Formula; Space group; Method; Unsigned quadrupole coupling constant (QCC) of Al [MHz]; Frequency of the uppermost Al NQR line [MHz]
ScCuAl; P-62m, #189; DFT-r2SCAN; 3.49; 0.935